Calculated properties

| formula | case | method | remark | result |
|---|---|---|---|---|
| N_O defect in amorphous InGaZnO<sub>4</sub> with a low mass density of 4.75 g cm⁻³ | original O-site coordination: 1 Ga + 2 In at 1.84, 2.04 and 2.11 Å, respectively | r2SCAN | a learned potential made the glass; not checked against measurements, and a related check on crystals missed; the RPA puts such levels lower in energy; one site in one model | E<sub>CBM</sub> - E(1−/1+) 0.45 eV |
| self-trapped holes (a peroxide at charge +2) in amorphous In-Zn oxide (In:Zn = 5:1) | on atoms within a few Å of an O site at the top of the valence band, originally bonded to Zn at 1.94 Å, In at 2.08 Å, In at 2.11 Å, Zn at 2.18 Å | r2SCAN | a learned potential made the glass; not checked against measurements, and a related check on crystals missed; one site in one model | E<sub>CBM</sub> - E(0/2+) 0.34 eV; E(0/2+) - E<sub>VBM</sub> 0.59 eV |